First-principles data

F on N's site with added H near the interface of Si3N4 on the polar faces of GaN, 3.2 Å into the GaN from interface 1, the Ga face, (0001), of GaN against Si3N4 | DFT-r2SCAN (remark: one site in one model; not checked against measurements) | binding energy (positive if bound) relative to interstitial H 4.9 Å into the GaN (Fermi level at mid-gap of GaN): -0.13 eV | binding energy (positive if bound) relative to interstitial H 4.9 Å into the GaN (Fermi level at the CBM of GaN): 1.39 eV